DFT results

Calculations on H interstitial close to the Si(111)/SiO2 interface (0.1 Å from interface 2 in a-SiO2, bonded to 2 Si for q = +1 and to 1 Si for q = -1) with TASK (remark: one site in one model; a metastable level in HSE06; the same calculation in HSE06 missed its lab check) yield a transition level above valence band of Si (+1/0) of 0.71 eV and a transition level above valence band of Si (0/-1) of 0.61 eV.